At the LAK level, SrPt2GeAl in No. 119 shows an atomic volume of 20.6 Å3/atom.
According to HSE06, Ag2Ba2S2Se in No. 12 has an atomic volume of 29.0 Å3/atom.
At the PBEsol level, W3NbGeSi7 in P4mm shows an atomic volume of 13.8 Å3/atom.
According to AM05, Pd2HfMg in No. 225 has an atomic volume of 16.6 Å3/atom.